First-principles data

At the r²SCAN+rVV10 level, Hf₃Te (I-4) shows a minimum site-exchange energy of two unlike atoms of 2.17 eV. According to DFT (r2SCAN), Mn₃Ni (P6₃/mmc) has a minimum site-exchange energy of two unlike atoms of 0.56 eV.